Calculated properties

According to phonons at Γ and the response to a field (r2SCAN+rVV10), La2OSe2 in #14 has a static permittivity, as AMSET was given it of 19.2 and a polar phonon's effective energy of 33 meV.
According to phonons at Γ and the response to a field (r2SCAN), defect chalcopyrite In2ZnTe4 has a static permittivity, as AMSET was given it of 11.6 and a polar phonon's effective energy of 20 meV.
At the phonons at Γ and the response to a field (r2SCAN+rVV10) level, Bi3Se4Br in #12 shows a static permittivity, as AMSET was given it of 43.4 and a polar phonon's effective energy of 16 meV.
According to phonons at Γ and the response to a field (r2SCAN), SiTeS in #2 (temperature: 600, bands: hse06, carriers: holes, doping: 19) has a static permittivity, as AMSET was given it of 6.0 and a polar phonon's effective energy of 55 meV.
According to phonons at Γ and the response to a field (r2SCAN+rVV10), ordered Bi2Te1.5S1.5 in #160 has a static permittivity, as AMSET was given it of 64.7 and a polar phonon's effective energy of 24 meV.
At the phonons at Γ and the response to a field (r2SCAN+rVV10) level, spinel In2CdS4 shows a static permittivity, as AMSET was given it of 12.3 and a polar phonon's effective energy of 37 meV.
At the phonons at Γ and the response to a field (r2SCAN+rVV10) level, RbKTe in P4/nmm shows a static permittivity, as AMSET was given it of 7.7 and a polar phonon's effective energy of 12 meV.
At the phonons at Γ and the response to a field (r2SCAN+rVV10) level, InNaCl4 in #13 (temperature: 300, carriers: electrons, doping: 19) shows a static permittivity, as AMSET was given it of 6.8 and a polar phonon's effective energy of 25 meV.
At the phonons at Γ and the response to a field (r2SCAN) level, AuScS2 in R-3m shows a static permittivity, as AMSET was given it of 12.1 and a polar phonon's effective energy of 41 meV.
At the phonons at Γ and the response to a field (r2SCAN+rVV10) level, In5TlS7 in #11 shows a static permittivity, as AMSET was given it of 25.0 and a polar phonon's effective energy of 25 meV.
At the phonons at Γ and the response to a field (r2SCAN) level, Al2TeSe4 in #87 shows a static permittivity, as AMSET was given it of 16.6 and a polar phonon's effective energy of 28 meV.
At the phonons at Γ and the response to a field (r2SCAN+rVV10) level, Ca5In2Sb6 in Pbam shows a static permittivity, as AMSET was given it of 19.6 and a polar phonon's effective energy of 22 meV.